Formula, Case, Theory, Remark, "Reaction energy per pair of surface charges added to the bare film, consuming HF and releasing H₂O (negative = favorable) [eV]"
unsupported (011) nanosheet comprising 6 cationic layers of orthorhombic Pca21-ZrO₂, "polar axis c, with 1 × (F⁻ added on the positive face and O replaced by F on the negative face) per 38 Å² cell", PBEsol on r2SCAN+rVV10 geometries, not checked against measurements; the bare film is only metastable, -3.846